Computed values

Q: What does LAK on r²SCAN geometries give for an O atom (bonded to 1 In, 1 Ga and 2 Zn; 3.55 Å from the defect) at an O vacancy (charge +2; the missing O was bonded to 1 In and 3 Zn; nearest metals Zn at 2.2 Å, In at 2.2 Å, Zn at 2.4 Å, Zn at 2.5 Å and Zn at 3.3 Å) in amorphous InGaZnO4 (a-InGaZnO4) (remark: such values missed their lab check; a learned potential made the glass)?
A: The C_Q (e²qQ/h) of ¹⁷O is 1.95 MHz.